a free-standing (111) film of 5 cation layers cut from monoclinic (P21/c) Hf0.5Zr0.5O2, Hf and Zr in alternate planes, with 5 H2O taken up on each face per 49 Å² cell
functional: r²SCAN+rVV10
remark: not checked against measurements; some molecules are loosely bound and turn easily; sensitive to the arrangement of H
average Bader charge per cation in cation layer 1 from the higher-E_vac surface: 2.67 e
average Bader charge per cation in cation layer 2 from the higher-E_vac surface: 2.66 e
average Bader charge per cation in cation layer 3 from the higher-E_vac surface: 2.66 e
average Bader charge per cation in cation layer 4 from the higher-E_vac surface: 2.66 e
average Bader charge per cation in cation layer 5 from the higher-E_vac surface: 2.68 e

free-standing ZrO2 slab (parent phase: tetragonal P42/nmc, orientation: (112), cation layers: 8), Miller indices referred to a 3.6 × 3.6 × 5.2 Å cell, 3 NH3 adsorbed per 37 Å² surface cell on each side
functional: r²SCAN+rVV10
remark: not checked against measurements; it may have no barrier to the lower form; only metastable
cation Bader charge averaged over cation layer 1 on both sides (layer 1 = outermost): 2.65 e
cation Bader charge averaged over cation layer 2 on both sides (layer 1 = outermost): 2.68 e
cation Bader charge averaged over cation layer 3 on both sides (layer 1 = outermost): 2.69 e
cation Bader charge averaged over cation layer 4 on both sides (layer 1 = outermost): 2.69 e

slab model of the orthorhombic Pca21 HfO2 (010) surface (free-standing, 6 cation layers), polar axis: c, biaxial strain: +1.5%, adsorbates: none
functional: r²SCAN+rVV10
remark: not checked against measurements; it may have no barrier to the lower form; only metastable
cation Bader charge averaged over cation layer 1 on both sides (layer 1 = outermost): 2.57 e
cation Bader charge averaged over cation layer 2 on both sides (layer 1 = outermost): 2.65 e
cation Bader charge averaged over cation layer 3 on both sides (layer 1 = outermost): 2.67 e

free-standing (112)-oriented anatase TiO2 film (I41/amd, 6 cation layers thick), clean film held at +2% biaxial lattice strain
functional: r²SCAN+rVV10
remark: not checked against measurements
cation Bader charge averaged over cation layer 1 on both sides (layer 1 = outermost): 2.25 e
cation Bader charge averaged over cation layer 2 on both sides (layer 1 = outermost): 2.36 e
cation Bader charge averaged over cation layer 3 on both sides (layer 1 = outermost): 2.36 e

10-cation-layer free-standing (11-20) slab of hexagonal wurtzite GaN (P63mc), 3 H2O(ads) per side per cell, cell area 29 Å²
functional: r²SCAN+rVV10
remark: not checked against measurements; some molecules are loosely bound and turn easily; sensitive to the arrangement of H
average Bader charge per cation in cation layer 1 from the higher-E_vac surface: 1.78 e
average Bader charge per cation in cation layer 2 from the higher-E_vac surface: 1.66 e
average Bader charge per cation in cation layer 3 from the higher-E_vac surface: 1.62 e
average Bader charge per cation in cation layer 4 from the higher-E_vac surface: 1.62 e
average Bader charge per cation in cation layer 5 from the higher-E_vac surface: 1.62 e
average Bader charge per cation in cation layer 6 from the higher-E_vac surface: 1.62 e

free-standing (10-11) film of 4 cation layers cut from hexagonal (P-3m1) La2O3, indexing cell: 3.9 × 3.9 × 6.1 Å, adsorbates: none
functional: r²SCAN+rVV10
remark: not checked against measurements
cation Bader charge averaged over cation layer 1 on both sides (layer 1 = outermost): 2.01 e
cation Bader charge averaged over cation layer 2 on both sides (layer 1 = outermost): 2.08 e

free-standing (010) nanosheet of β-Ga2O3 (C2/m) containing 10 layers of cations, both surfaces with 2 × (2 F in place of one O) per 69 Å² cell each, indexed to a 12.2 Å × 3.0 Å × 5.8 Å cell
functional: r²SCAN+rVV10
remark: not checked against measurements
average Bader charge per cation in cation layer 1 from the higher-E_vac surface: 1.95 e
average Bader charge per cation in cation layer 2 from the higher-E_vac surface: 1.96 e
average Bader charge per cation in cation layer 3 from the higher-E_vac surface: 1.95 e
average Bader charge per cation in cation layer 4 from the higher-E_vac surface: 1.96 e
average Bader charge per cation in cation layer 5 from the higher-E_vac surface: 1.96 e
average Bader charge per cation in cation layer 6 from the higher-E_vac surface: 1.96 e

Pbcn SnO2 (110) slab model (α-PbO2 prototype, 4 cation layers, no substrate), indexing cell: 4.7 × 5.7 × 5.2 Å, adsorbates: none
functional: r²SCAN+rVV10
remark: not checked against measurements
cation Bader charge averaged over cation layer 1 on both sides (layer 1 = outermost): 2.52 e
cation Bader charge averaged over cation layer 2 on both sides (layer 1 = outermost): 2.60 e